Computed values

Formula, Space group, System, Method, Remark, Result
Zr3Ni4Ge4, "Immm, orthorhombic", sheared by +1.5% between the [100] and [010] axes, AM05, -, "near-Fermi-level density of states (DOS, window half-width ≈ 0.4 eV) 0.445 states/eV per atom"
ordered Sn0.3Ge0.4Si0.3, "Imm2, orthorhombic", ε_biax = +1.5% in the (001) plane, GFN1-xTB (tight binding), -, energy difference ΔE with respect to the unstrained lattice 2.996 meV/atom; average of the two in-plane principal stresses (tension taken as positive) 1.198 GPa
FeAu2In, "Pmmm, orthorhombic", -1.5% uniaxial strain parallel to [100], r²SCAN, -, mean atomic volume 17.2 Å3/atom
LaScAl2O6, P-3m1, -, MACE-MPA-0 (machine-learned potential), without LO-TO splitting, ω_max(Γ) 786 1/cm
ordered PbCd2Se1.5Te1.5, "Cm, monoclinic", -, GLLB-SC, doubtful, hole effective mass (harmonic mean over directions) 0.692 m0
ZrSnO4, "Pmm2, orthorhombic", -, HSE, -, ΔE relative to the I41md configuration -11.89 meV/atom
ordered Hg0.25Zn0.75S, "R3m, rhombohedral", -, DD-r²SCANH, -, calculated electronic band gap 2.16 eV
Y2Ti2Rh3, "R-3m, rhombohedral", -, MACE-MPA-0 (machine-learned potential), -, Hill shear modulus 30.76 GPa; Young's modulus (Voigt–Reuss–Hill average) 78.06 GPa; C11 152.5 GPa; C12 69.84 GPa; C13 44.60 GPa; C33 39.32 GPa
ordered Hg0.375Mg0.625S0.875Se0.125, "P3m1, trigonal", -, BEEF-vdW, -, electron effective mass 0.17 m0
Rh2Pd3, "R-3m, rhombohedral", at p = 6 GPa, r²SCAN, -, ΔV/V0 -2.536 %
CaLa3Te4, "Cmmm, orthorhombic", -, PET-MAD-S 1.6 (machine-learned potential), -, lowest q = 0 optical phonon frequency ν_opt (minus sign if imaginary) -77.14 1/cm
Zr5Ge3, "P6_3/mcm, hexagonal", ε_biax = +1% in the (0001) plane, PET-MAD-S 1.6 (machine-learned potential), -, mean atomic volume 20.2 Å3/atom
Ti2W7, "P-3m1, trigonal", -, SCAN, doubtful: it includes the strain energy of another functional's geometry, formation energy from the elements -0.08 eV per atom
Mn3FePd4, "P2/m, monoclinic", ε_biax = +1% in the (001) plane, vdW-DF2, -, magnetization M 1.96 μ_B/atom
Ti3Ir2NiGa2Al, "Amm2, orthorhombic", -, r²SCAN, -, formation energy from the elements -0.84 eV per atom
yttrium orthoferrite, "R-3c, rhombohedral", -, BEEF-vdW, -, "near-Fermi-level density of states (DOS, window half-width ≈ 0.2 eV) 0.660 states/eV per atom; spin polarization ratio near the Fermi energy -52.78 %; largest on-site spin moment 3.157 μB"